Computed values

PBEsol gives rhombohedral Al₈P₃NAs₄ in R3m (remark: doubtful) a c44 of 38.36 GPa, a Poisson's ratio (Voigt–Reuss–Hill average) of 0.295, an empirically predicted hardness H_V of 5.946 GPa, a longitudinal acoustic velocity (polycrystalline average) of 6.475 km/s, a shear sound speed (polycrystalline) of 3.491 km/s and a Debye temperature (elastic) of 427.5 K. SevenNet-0 (machine-learned potential) gives AgAl in P-6m2 (+1.6% uniaxial strain along [0001]) (remark: without LO-TO splitting) a highest optical phonon frequency at Γ of 233 1/cm. PBE predicts that trigonal Sn₂GeSeTe₂ in P3m1 (shear strain of +1.5% between the [1-100] and [0001] directions) has a strain energy of 0.460 meV/atom and a stress in shear of 0.337 GPa. PET-OMat-S (machine-learned potential) gives cubic barium metatitanate in Pm-3m (shear strain of +2.25% between the [001] and [110] directions) a strain energy of 2.489 meV/atom and a stress in shear of 2.684 GPa.